Computed values

ZnSnAsP [I2_12_12_1], 1 + 1 superlattice
functional: DFT-HSE06
formation energy: -0.26 eV per atom

ZrTiSi2O8 [I-4m2], 1 + 1 superlattice
functional: DFT-r2SCAN
volume: 10.4 Å³ per atom

Cs2PdBiSb [C2/m], 2 + 2 superlattice
functional: SG4
remark: doubtful: differences from other cells or methods may come from unequal k-meshes, smearings or other settings
volume: 38.4 Å³ per atom

Mn2Ga2Se5, 2D form
functional: DFT-r2SCAN
remark: not the ground state
largest spin moment on one atom: 4.525 μB

Ca2Pb2AsP [P4mm]
functional: DFT (LDA)
density of states within about 0.4 eV of the Fermi level: 0.259 states/eV per atom
shear modulus (Hill average): 26.63 GPa
Young's modulus (Hill average): 67.41 GPa
elastic constant C11: 84.83 GPa
elastic constant C12: 51.77 GPa
elastic constant C13: 19.31 GPa

hcp Ag [P63/mmc]
functional: DFT-r2SCAN
density of states within about 0.4 eV of the Fermi level: 0.264 states/eV per atom
shear modulus (Hill average): 29.83 GPa
Young's modulus (Hill average): 81.57 GPa
elastic constant C11: 144.6 GPa
elastic constant C12: 89.92 GPa
elastic constant C13: 71.39 GPa
expt.: Ag (fcc, Fm-3m): shear modulus 30 GPa, Young's modulus 76 GPa (293 K)

AlSe [Fm-3m]
functional: DFT-HSE06
volume: 19.9 Å³ per atom

PdPtSi [P4/mmm], 2 + 2 superlattice
functional: DFT-PBEsol
elastic Debye temperature: 313.4 K

Li4AgAuSb2 [P-4m2], 1 + 1 superlattice
functional: PET-MAD-S 1.6 (machine-learned potential)
formation energy: -0.54 eV per atom

Pd3S [Cmcm]
functional: DFT-PBEsol
formation energy: -0.27 eV per atom

LaZrCo2SiGe [P2/c], 2 + 2 superlattice
functional: DFT-PBEsol
volume: 17.4 Å³ per atom

Ru2CoNi2Al3 [R3m]
functional: DFT-PBEsol
volume: 12.2 Å³ per atom

Hg5ZnSeSTe4 [P3m1], 1 + 1 superlattice
functional: Stillinger-Weber (force field)
shear modulus (Hill average): 17.16 GPa
Young's modulus (Hill average): 46.11 GPa
elastic constant C11: 73.31 GPa
elastic constant C12: 37.81 GPa
elastic constant C13: 35.49 GPa
elastic constant C33: 78.79 GPa

Ni6SnSb [P-3m1], 2 + 2 superlattice
functional: DFT-r2SCAN
formation energy: -0.13 eV per atom

Sc3C [R-3m]
functional: DFT-r2SCAN
formation energy: -0.38 eV per atom

La4Se3S3 [P-1], 2 + 2 superlattice
functional: DFT-r2SCAN
computed band gap: 1.22 eV